Computed values

1. Zn2SnO4 (P4122) with Mo at 1.5×10²¹ cm⁻³ on 12.5% of Sn sites, periodic dopants in charge state q = 0, undoped lattice parameters from r2SCAN, w/o SOC: LAK on r²SCAN geometries (remark: not checked against measurements) average energy of the spin-minority Mo d-derived level within the conduction band, referenced to the valence-band maximum 4.20 eV, lower edge of the minority-spin Mo d resonance in the conduction band relative to the valence band maximum 3.68 eV, E_top of the minority-spin Mo d conduction-band level − E_VBM 4.85 eV, fractional occupation of the conduction-band Mo d level in the minority spin channel 0.0 %, percentage of the minority-spin Mo d level in the conduction band residing on the Mo atom 69 %
2. HCl adsorbed on O-precovered Ru(0001) with 9.8 O atoms per nm², A = 1.02 nm²: rev-vdW-DF2 closest Cl(ads)–Ru(surf) contact 2.55 angstrom, Cl–H bond distance in the adsorbate 1.32 angstrom